{"compound": "Ga₃Al₂BN₆", "space_group": "P3m1", "method": "HSE06", "remark": "without LO-TO splitting", "maximum zone-center phonon frequency (no LO-TO splitting) [1/cm]": 1158}
{"compound": "ScRh3C", "space_group": "Pm-3m", "method": "LDA", "formation energy from the elements [eV per atom]": -0.5}
{"compound": "HfTi₂Zn", "space_group": "P4/mmm", "method": "GGA-PBEsol", "D_calc [g/cc]": 8.409, "average nearest-neighbor distance [Å]": 2.865, "unit cell dimension a [Å]": 4.052, "c-axis lattice parameter [Å]": 4.085, "average nearest-neighbor distance at the 12-coordinate Zn site [Å]": 2.873}
{"compound": "L12 CoPd₃", "method": "GGA-PBEsol", "remark": "doubtful", "average band velocity magnitude at E_F [10⁵ m/s]": 2.306}
{"compound": "Lu₂AsBi", "space_group": "R-3m", "method": "GGA-PBEsol", "second-order elastic constant C13 [GPa]": 55.88, "second-order elastic constant C33 [GPa]": 114.7, "second-order elastic constant C44 [GPa]": 63.29, "ν_H": 0.253, "polycrystalline longitudinal elastic wave velocity v_l [km s⁻¹]": 3.539, "transverse elastic wave velocity in the polycrystal [km s⁻¹]": 2.036}
{"compound": "TiHf₂Ga", "space_group": "P4/mmm", "method": "PET-OMat-S (machine-learned potential)", "second-order elastic constant C44 [GPa]": 67.55, "ν_H": 0.289, "polycrystalline longitudinal elastic wave velocity v_l [km s⁻¹]": 4.087, "transverse elastic wave velocity in the polycrystal [km s⁻¹]": 2.226, "Debye temperature derived from elastic moduli [K]": 278.0}
{"compound": "TaRu₅", "space_group": "P-62m", "method": "OFR2", "atomic volume [Å^3/atom]": 14}
{"compound": "B4PAsSb2", "space_group": "R3m", "system": "-1% uniaxial strain along [11-20]", "method": "v2-sregTM", "computed energy band gap [eV]": 0.4}